First-principles data

LiTaN2 [I41/amd] | r2SCAN, of the electrons alone, at long wavelengths | optical index n 3.150 | linear birefringence 0.308